First-principles data

PBEsol run on ordered In₄Ge₀.₅Si₀.₅O₈ (P1̄), at 6 GPa finished: electron effective mass = 0.21 electron masses
PBEsol run on MgCd3S2Se2 (P3m1) finished: electron effective mass = 0.11 electron masses
rVV10 run on rubidium calcium hydride Rb₂CaH₄ (I4/mmm), -3% biaxial strain in the (110) plane finished: electron effective mass = 0.75 electron masses
r2SCAN run on HSnPO3, sheet finished: electron effective mass = 1.46 electron masses
PBEsol run on luzonite-type Ga₀.₇₅In₀.₂₅N finished: electron effective mass = 0.11 electron masses
PBEsol run on yttrium gallium vanadium oxide Y₂GaVO₇ (Cm) (remark: doubtful) finished: electron effective mass = 3.84 electron masses
PBEsol run on Ge5SiN8 (I-4) finished: electron effective mass = 0.26 electron masses
optB88-vdW run on rutile ZnF₂ finished: electron effective mass = 0.43 electron masses
PBE run on PbCu2O2 (I41/amd) finished: electron effective mass = 0.37 electron masses
RPBE+U run on ordered Ge₀.₅Si₀.₅O₂ (Cmmm) finished: electron effective mass = 0.31 electron masses
PBEsol run on La2Zr2O7 (Fd-3m) finished: electron effective mass = 0.95 electron masses
PBE run on ordered Mg₀.₄Zn₀.₆Se (R3m) finished: electron effective mass = 0.12 electron masses
mBJ run on hafnium tungsten oxide HfWO₅ (Pm), +1.2% shear strain between [010] and [001] finished: electron effective mass = 0.92 electron masses
PBE run on dolomite-type Mg₀.₅Cd₀.₅CO₃ (R3̄), +3.6% shear strain between [1-100] and [0001] finished: electron effective mass = 0.89 electron masses
PBEsol run on phenacite-type Ge₃N₄, +3% uniaxial strain along [0001] finished: electron effective mass = 0.23 electron masses
PBE run on ordered GaP₀.₆₂₅As₀.₃₇₅ (Pm) finished: electron effective mass = 0.14 electron masses
LDA run on strontium lead zirconium oxide SrPbZr₂O₆ (Pmm2), +0.8% biaxial strain in the (010) plane (remark: doubtful) finished: electron effective mass = 1.35 electron masses
r2SCAN run on ordered Ba₀.₅Sr₀.₅ZrO₃ (Amm2) (remark: doubtful: the result may have an error that comes from the set-up or the analysis) finished: electron effective mass = 0.54 electron masses
PBE+D3(BJ) run on cesium sodium gold chloride Cs₂NaAuCl₆ (I4/mmm), +2.4% biaxial strain in the (110) plane, other dimensions held finished: electron effective mass = 1.71 electron masses
LDA run on ordered MoS₀.₂₅Se₁.₂₅Te₀.₅ (Pm), -1.5% uniaxial strain along [010] finished: electron effective mass = 0.54 electron masses
r2SCAN run on scandium tantalum oxide ScTaO₄ (I4̄m2), +1.5% uniaxial strain along [100] finished: electron effective mass = 0.51 electron masses
PBE run on GeSi₂N₄ (Pm), -2.25% biaxial strain in the (010) plane finished: electron effective mass = 0.45 electron masses
PBEsol run on ordered MgS₀.₅Se₀.₅ (P4/mmm), -0.75% uniaxial strain along [110] finished: electron effective mass = 0.31 electron masses
r2SCAN+rVV10 run on ordered HfS₁.₇₅Se₀.₂₅ (P3m1), -2.25% biaxial strain in the (0001) plane, other dimensions held finished: electron effective mass = 0.47 electron masses
r2SCAN run on AlGa2As3 (I-4m2), on the lattice of AlGa2P3 (remark: doubtful) finished: electron effective mass = 0.32 electron masses
LDA run on Si3GeO8 (Pmmm), +0.5% uniaxial strain along [100] finished: electron effective mass = 0.50 electron masses
PBE run on YSeH (P6̄m2), +1.5% biaxial strain in the (0001) plane finished: electron effective mass = 0.28 electron masses
vdW-DF-cx run on ordered Rb₂Zn₀.₅Hg₀.₅Cl₄ (Pm) finished: electron effective mass = 0.81 electron masses
r2SCAN run on aluminum niobium oxide AlNbO₄ (P4̄m2), on the lattice of ScNbO4 (remark: doubtful) finished: electron effective mass = 0.72 electron masses
PBE run on ordered Si₀.₅Ge₀.₅ (Cm) (remark: doubtful) finished: electron effective mass = 0.25 electron masses
GLLB-SC run on cubic Cs₃Sb (Fm3̄m) finished: electron effective mass = 0.46 electron masses
PBEsol run on WSeTe, 2D form, +1% uniaxial strain in its plane, at right angles to a shortest lattice vector finished: electron effective mass = 0.33 electron masses